Calculated properties

[r²SCAN] Er2Ir2In (Immm): energy of the cheapest swap of two unlike atoms = 1.31 eV
[r²SCAN] Hf₂SnN MAX phase (P6₃/mmc): energy of the cheapest swap of two unlike atoms = 3.24 eV
[r²SCAN] hexagonal Ag1 Hf2 N1 (P6₃/mmc), elements: metals: energy of the cheapest swap of two unlike atoms = 2.81 eV
[r²SCAN] cubic Ba1 Ni4 Sn12 (Im3̄) (remark: another defect is cheaper): energy of the cheapest swap of two unlike atoms = 1.83 eV
[r²SCAN] Sr2MnAs2 (Cmc21), elements: metals: energy of the cheapest swap of two unlike atoms = 2.17 eV
[r2SCAN+rVV10] monoclinic As1 S2 Sb2 (C2/m): energy of the cheapest swap of two unlike atoms = 0.29 eV
[r²SCAN] cubic Mg3 Mn1 Ni2 (Fd3̄m): energy of the cheapest swap of two unlike atoms = 0.47 eV
[r²SCAN] η-Ti₄Zn₂N: energy of the cheapest swap of two unlike atoms = 0.44 eV
[r²SCAN] tetragonal Ca1 Mg2 Si2 (P4/mmm), elements: metals: energy of the cheapest swap of two unlike atoms = 1.91 eV
[PBE0] monoclinic Nb3 O9 Sc1 (C2/c), elements: metals: energy of the cheapest swap of two unlike atoms = 1.24 eV
[r²SCAN] tetragonal Fe4 Ge2 Hf1 (P4₂/mnm): energy of the cheapest swap of two unlike atoms = 0.98 eV
[r²SCAN] rhombohedral Cu1 O3 Ta1 (R3̄c), elements: metals: energy of the cheapest swap of two unlike atoms = 1.45 eV
[r2SCAN+rVV10] monoclinic As2 Bi4 S3 (C2/m), elements: metals: energy of the cheapest swap of two unlike atoms = -0.08 eV
[r²SCAN] tetragonal Y1 Zn12 (I4/mmm): energy of the cheapest swap of two unlike atoms = 1.81 eV
[r²SCAN] tetragonal Co4 Mn3 Si1 (I4/mmm): energy of the cheapest swap of two unlike atoms = 0.00 eV
[r²SCAN] monoclinic Au1 La3 Si3 (C2/m), elements: metals: energy of the cheapest swap of two unlike atoms = 0.54 eV